crystal, symmetry, functional, result
Ba5SrS6, C2/m, r²SCAN+rVV10, one-dimensional rms displacement of Ba atoms at 0 K 0.039 Å; one-dimensional rms displacement of Sr atoms at 0 K 0.044 Å; one-dimensional rms displacement of S atoms at 0 K 0.056 Å
K3AuSn4, Pmmn, DFT (r2SCAN), one-dimensional rms displacement of K atoms at 0 K 0.076 Å; one-dimensional rms displacement of Au atoms at 0 K 0.043 Å; one-dimensional rms displacement of Sn atoms at 0 K 0.047 Å
ordered Ga0.75Al0.25N, P-43m, DFT (r2SCAN), one-dimensional rms displacement of Ga atoms at 0 K 0.035 Å; one-dimensional rms displacement of Al atoms at 0 K 0.042 Å; one-dimensional rms displacement of N atoms at 0 K 0.048 Å
HgZnTe2, Pmn21, r²SCAN+rVV10, one-dimensional rms displacement of Hg atoms at 0 K 0.049 Å; one-dimensional rms displacement of Zn atoms at 0 K 0.052 Å; one-dimensional rms displacement of Te atoms at 0 K 0.042 Å
AgCuAl2O4, P-6m2, DFT (r2SCAN), one-dimensional rms displacement of Ag atoms at 0 K 0.036 Å; one-dimensional rms displacement of Cu atoms at 0 K 0.045 Å; one-dimensional rms displacement of Al atoms at 0 K 0.042 Å; one-dimensional rms displacement of O atoms at 0 K 0.048 Å
Ba2RhNbO6, P6_3/mmc, DFT (r2SCAN), one-dimensional rms displacement of Ba atoms at 0 K 0.036 Å; one-dimensional rms displacement of Rh atoms at 0 K 0.029 Å; one-dimensional rms displacement of Nb atoms at 0 K 0.030 Å; one-dimensional rms displacement of O atoms at 0 K 0.057 Å
potassium lanthanum hexacyanoferrate(II), P-31c, DFT (r2SCAN), one-dimensional rms displacement of K atoms at 0 K 0.070 Å; one-dimensional rms displacement of La atoms at 0 K 0.043 Å; one-dimensional rms displacement of Fe atoms at 0 K 0.044 Å; one-dimensional rms displacement of C atoms at 0 K 0.066 Å; one-dimensional rms displacement of N atoms at 0 K 0.080 Å
Cs3V2Cl9, P6_3/mmc, r²SCAN+U+rVV10, one-dimensional rms displacement of Cs atoms at 0 K 0.050 Å; one-dimensional rms displacement of V atoms at 0 K 0.049 Å; one-dimensional rms displacement of Cl atoms at 0 K 0.062 Å
Ba2Ho(BO3)2Cl, P2_1/m, DFT (r2SCAN), one-dimensional rms displacement of Ba atoms at 0 K 0.039 Å; one-dimensional rms displacement of Ho atoms at 0 K 0.030 Å; one-dimensional rms displacement of B atoms at 0 K 0.053 Å; one-dimensional rms displacement of O atoms at 0 K 0.061 Å; one-dimensional rms displacement of Cl atoms at 0 K 0.066 Å
HfZr3C4, Pm-3m, DFT (r2SCAN), one-dimensional rms displacement of Hf atoms at 0 K 0.026 Å; one-dimensional rms displacement of Zr atoms at 0 K 0.030 Å; one-dimensional rms displacement of C atoms at 0 K 0.052 Å
Hf2TiC3, P-3m1, DFT (r2SCAN), one-dimensional rms displacement of Hf atoms at 0 K 0.025 Å; one-dimensional rms displacement of Ti atoms at 0 K 0.038 Å; one-dimensional rms displacement of C atoms at 0 K 0.051 Å
ordered Mg0.75Cd0.25Se, P-43m, r²SCAN+rVV10, one-dimensional rms displacement of Mg atoms at 0 K 0.061 Å; one-dimensional rms displacement of Cd atoms at 0 K 0.047 Å; one-dimensional rms displacement of Se atoms at 0 K 0.047 Å
AgGaAl4S8, P-42m, DFT (r2SCAN), one-dimensional rms displacement of Ag atoms at 0 K 0.053 Å; one-dimensional rms displacement of Ga atoms at 0 K 0.044 Å; one-dimensional rms displacement of Al atoms at 0 K 0.053 Å; one-dimensional rms displacement of S atoms at 0 K 0.052 Å
Rb4MgF6, R-3c, DFT (r2SCAN), one-dimensional rms displacement of Rb atoms at 0 K 0.052 Å; one-dimensional rms displacement of Mg atoms at 0 K 0.053 Å; one-dimensional rms displacement of F atoms at 0 K 0.068 Å
scandium digermanide, Cmcm, DFT (r2SCAN), one-dimensional rms displacement of Sc atoms at 0 K 0.044 Å; one-dimensional rms displacement of Ge atoms at 0 K 0.043 Å
Bi2SbSe3, P-3m1, r²SCAN+rVV10, one-dimensional rms displacement of Bi atoms at 0 K 0.037 Å; one-dimensional rms displacement of Sb atoms at 0 K 0.044 Å; one-dimensional rms displacement of Se atoms at 0 K 0.045 Å
ordered Cd0.8Zn0.2S, R3m, DFT (r2SCAN), one-dimensional rms displacement of Cd atoms at 0 K 0.047 Å; one-dimensional rms displacement of Zn atoms at 0 K 0.051 Å; one-dimensional rms displacement of S atoms at 0 K 0.053 Å
SrGaAlTe4, P4/nbm, r²SCAN+rVV10, one-dimensional rms displacement of Sr atoms at 0 K 0.050 Å; one-dimensional rms displacement of Ga atoms at 0 K 0.046 Å; one-dimensional rms displacement of Al atoms at 0 K 0.055 Å; one-dimensional rms displacement of Te atoms at 0 K 0.042 Å
Pr3Si6N11, P4bm, DFT (r2SCAN), one-dimensional rms displacement of Pr atoms at 0 K 0.031 Å; one-dimensional rms displacement of Si atoms at 0 K 0.038 Å; one-dimensional rms displacement of N atoms at 0 K 0.052 Å
SrAu2Ga2, P4/nmm, DFT (r2SCAN), one-dimensional rms displacement of Sr atoms at 0 K 0.045 Å; one-dimensional rms displacement of Au atoms at 0 K 0.039 Å; one-dimensional rms displacement of Ga atoms at 0 K 0.047 Å
AgCd2InS4, Cm, r²SCAN+rVV10, one-dimensional rms displacement of Ag atoms at 0 K 0.060 Å; one-dimensional rms displacement of Cd atoms at 0 K 0.049 Å; one-dimensional rms displacement of In atoms at 0 K 0.044 Å; one-dimensional rms displacement of S atoms at 0 K 0.056 Å
YAg3P2S8, C2/c, DFT (r2SCAN), one-dimensional rms displacement of Ag atoms at 0 K 0.053 Å; one-dimensional rms displacement of Y atoms at 0 K 0.043 Å; one-dimensional rms displacement of P atoms at 0 K 0.048 Å; one-dimensional rms displacement of S atoms at 0 K 0.057 Å
Ni(VO)2(PO4)2, P2_1/c, r²SCAN+U, one-dimensional rms displacement of Ni atoms at 0 K 0.040 Å; one-dimensional rms displacement of V atoms at 0 K 0.037 Å; one-dimensional rms displacement of P atoms at 0 K 0.038 Å; one-dimensional rms displacement of O atoms at 0 K 0.057 Å
B19 MoRh, Pmma, DFT (r2SCAN), one-dimensional rms displacement of Mo atoms at 0 K 0.033 Å; one-dimensional rms displacement of Rh atoms at 0 K 0.031 Å